First-principles data

Formula  Space group  System  Theory  Result
Ge5 Hf4 V2  Ibam  -  PET-OMat-S (machine-learned potential)  G_VRH 91.52 GPa; Hill Young's modulus E_H 225.2 GPa; Poisson's ratio (Hill) 0.230; polycrystalline longitudinal sound velocity 5.000 km s⁻¹; polycrystalline shear wave velocity 2.961 km s⁻¹; Debye temperature from elastic constants 379.4 K
Br4 Cu1 In1  C2/m  under biaxial strain of -1.2% in the (100) plane  DFT (LDA)  calculated smallest valence-to-conduction band gap at the same k-point 0.397 eV